Simulation summary

Q: What does DFT (r2SCAN) give for TiMo2TaSi4 (Pmm2) (+3% uniaxial strain along [010])?
A: The frequency of the lowest Γ-point optical mode (negative values denote imaginary frequencies) is 88.33 cm⁻¹.

Task: estimate the r2SCAN+SOC result for CaCuIn5 (P4/mmm).
Answer: density of electronic states g(E) within roughly 0.2 eV on either side of the Fermi level 0.384 states/eV per atom

Task: estimate the DFT (r2SCAN) result for orthorhombic Pt<sub>5</sub>GeSi<sub>3</sub> (Amm2) (constrained to the Pt<sub>5</sub>PdSi<sub>3</sub> lattice).
Answer: density of electronic states g(E) within roughly 0.2 eV on either side of the Fermi level 0.310 states/eV per atom

Task: estimate the PBEsol+DMFT result for tetragonal ZnMnLa<sub>6</sub>N<sub>2</sub> (I4/mmm) (under biaxial strain of -2.4% in the (110) plane).
Answer: maximum long-time d-shell magnetic moment in the paramagnetic phase 3.622 μ_B and max. instantaneous d moment 3.741 μ_B